Calculated properties

When an O atom (bonded to 3 Zn; to 4 Zn without the defect; 3.34 Å from the defect) at an O vacancy holding one H (charge -1; as H on metal; the missing O was bonded to 1 Ga and 2 Zn; nearest metals Zn at 1.6 Å, Zn at 1.7 Å, Zn at 2.1 Å, Zn at 2.2 Å and Zn at 3.3 Å) in amorphous In-Ga-Zn oxide (In:Ga:Zn = 1:1:4) is calculated with HSE06 on r2SCAN geometries (remark: such values missed their lab check; a learned potential made the glass; it may ionize in a larger cell; metals trap two of the electrons, and in HSE06 such forms are almost never as stable as charge +1; includes a lasting rearrangement of the glass), the quadrupole coupling C_Q of ¹⁷O is 4.52 MHz.
We ran r2SCAN+rVV10 on an inhibitor layer of HCOOH (bound by HCOOH → CHO2* + ½ H2) on bare Ru(0001) (1.57 nm² cell, 0.6 molecules per nm²) and found that its fraction of the surface covered by the molecules' van der Waals spheres is 0.09, its diameter of the widest opening is 11.1 Å and its mean height of the molecules' top atoms above the surface is 3.8 Å.
We ran CCSD(T)//ωB97X-D3(BJ) on gaseous SeH(SiMe3) (name: hydrido(trimethylsilyl)selenium) (remark: not checked against measurements) and found that its vertical ionization energy is 8.88 eV and its adiabatic ionization energy is 8.60 eV.
We ran DLPNO-CCSD(T)/CBS//B3LYP-D4 plus ωB97M-V/SMD solvation with no outer waters on [Ge(OH)5]⁻ + C2H4O2 = [Ge(C2H3O2)(OH)4]⁻ + H2O (aqueous) (ligand, in any protonation state: acetate) (remark: not checked against measurements, and ωB97M-V/SMD's mean absolute error on binding constants is 8.1 log units) and found that its log10 of the equilibrium constant at 25 °C is 5.5.